{"formula": "InGaZnO4 (amorphous)", "case": "O atom (bonded to 2 In and 1 Ga; 3.01 Å from the defect) at interstitial H (charge -1; as H on metal; nearest metals In at 1.8 Å, Zn at 2.0 Å, Ga at 2.9 Å, Ga at 3.0 Å and Ga at 3.2 Å)", "xc": "r2SCAN", "remark": "not checked against measurements; a learned potential made the glass; usually not the lowest form at this charge; includes a lasting rearrangement of the glass; without the cell's charged background, about 0.2 eV higher per unit of positive charge; with the core hole its sign may differ", "initial-state O 1s binding-energy shift (relative to its element's mean in the defect-free film) [eV]": -0.48, "initial-state O 1s binding-energy shift (relative to the same atom without the defect) [eV]": 0.02}